Simulation summary

Formula, Space group, System, Theory, Remark, Si-29 contact hyperfine constant [MHz], ²⁹Si anisotropic hyperfine parameter b (with A∥ = a + 2b) [MHz]
diamond cubic silicon, Fd-3m, "(Al_Si–Al_Si) defect complex, charge -1, spin 1/2, about D3d symmetry, nucleus: Si with 4 Si at 2.35 to 2.36 Å, 5.86 Å from the atom with the most spin, mean of 6 alike", DD-PBE0 on HSE06 geometries, the isotropic part lacks core polarization, -6.82, -1.50